Computed values

When the (0001) surface of Ti3AgS3 (space group P63/mmc) (4.5 Å film) is calculated with SevenNet-0 (machine-learned potential), the surface energy per unit area is 0.5 J m-2. We ran PET-MAD-S 1.6 (machine-learned potential) on a (0 0 1) slab of Cu₂Zn (space group Cmcm, #63) (9.2-Å-thick slab) and found that its surface energy per unit area is 1.6 J m-2. When the (110) surface of ScHfRu2 (space group P4/mmm) (6.8 Å film) is calculated with DFT (PBEsol) (remark: doubtful: it includes the strain energy of another functional's geometry), the surface energy per unit area is 2.5 J m-2. We ran DFT (PBE) on a (0 1 0) slab of FeB-type titanium monosilicide (space group Pnma, #62) (5.4-Å-thick slab) (remark: doubtful: it includes the strain energy of another functional's geometry) and found that its surface energy per unit area is 1.9 J m-2.